| Compound | Space group | Case | Theory | Remark | Result |
|---|---|---|---|---|---|
| rock-salt CdS | - | point defect Ge$_{Cd}$, 1 of 27 replaced | rev-vdW-DF2 | doubtful: it includes the strain energy of another functional's geometry | substitution energy 0.0 eV |
| NbWMoS6 | P3m1 | As substituting for S (site 1 of 6), 1 in 24 | r2SCAN+D3(BJ) | - | substitution energy 2.4 eV |
| Co-In compound CoIn$_{6}$ | P4/mmm | point defect v$_{Co}^{0}$, periodic cell with 28 atoms | HSE06 | - | DOS within ~0.4 eV of E$_{F}$ 0.461 states/eV per atom |
| platinum telluride (PtTe) | R$\bar{3}$m | vanadium substitutional on Pt, 1 of 14 replaced | r2SCAN+rVV10 | - | lattice parameter a 3.966 Å; unit-cell edge length c 20.18 Å; average distance from the impurity site to the 6 nearest atoms 2.607 Å; volume change per atom -0.132 % |
| Pd-Ag compound PdAg | P$\bar{6}$m2 | point defect N$_{i}^{0}$, supercell size: 36 atoms, chemical potential limit: Pd-rich | PET-OMAD-S (machine-learned potential) | - | formation enthalpy 1.8 eV |
| Ti4Hf2Ir4Co2Al3Ga | Fmm2 | - | PET-OMat-S (machine-learned potential) | doubtful: it relaxed to a cell whose proportions differ from the given one's by over 8% | enthalpy of formation -0.7 eV/atom |
| Nb-V-Mn compound NbV$_{4}$Mn$_{5}$ | P4/mmm | - | PBEsol | - | calculated bandgap 0.0 eV |
| cesium sodium silver oxide (CsNa$_{2}$AgO$_{2}$) | Fmmm | - | PBEsol | doubtful: it relaxed to a cell whose proportions differ from the given one's by over 8% | cell volume per atom 19 Å3/atom |
| At$_{2}$BrCl$_{5}$ | Cm | - | PET-MAD-S 1.6+D3(BJ) (machine-learned potential) | - | enthalpy of formation -0.4 eV/atom |
| calcium manganese ruthenium silicide (CaMnRuSi$_{2}$) | I$\bar{4}$m2 | (100) facet, 6.0 Å thick film | HISS | - | magnetic moment 0.8 Bohr magnetons per atom |
| Nb-V-W compound Nb$_{5}$VW$_{4}$ | P4/mmm | (101) facet, 12.5 Å thick film | HISS | - | calculated bandgap 0.0 eV |
| cesium vanadium chloride (CsVCl$_{6}$) | C2/m | - | WC | doubtful: it includes the strain energy of another functional's geometry | enthalpy of formation -1.4 eV/atom |
| Sb$_{2}$S$_{3}$ | - | nanosheet | PBEsol | - | electron affinity χ 4.3 eV |
| yttrium germanide (Y$_{5}$Ge$_{3}$) | P6$_{3}$/mcm | point defect Sn$_{Ge}$, 1 of 12 replaced | PBEsol | - | substitution energy 0.3 eV |
| (11$\bar{2}$0)-oriented In$_{4}$P$_{3}$As surface | P3m1 | 8.4 Å thick film | r2SCAN | - | calculated lowest direct bandgap 1.738 eV |
| tantalum molybdenum sulfide (TaMoS$_{4}$) | Pmma | nanosheet, 1 monolayer | PBEsol+DMFT | - | max. long-lived d moment (PM state) 0.141 μ_B; max. instantaneous d moment 1.748 μ_B; quasiparticle mass enhancement 1/Z 1.068 |